Calculated properties

formula & space group & functional & volume [Å³ per atom] \\
\hline
Ir3NZr5 & I4/mcm & r²SCAN & 18.2 \\
LiNi3O4 & I4/mmm & r²SCAN & 8.6 \\
Cd3In & Pm-3m & r2SCAN+rVV10 & 22.2 \\
CuH2Pd3 & P-4m2 & r²SCAN & 10.6 \\